Calculated properties

- c-BN, interstitial B (B_i), charge state 0, C_2v symmetry: RPBE at r2SCAN's lattice d(B–N) at the defect 1.283 angstrom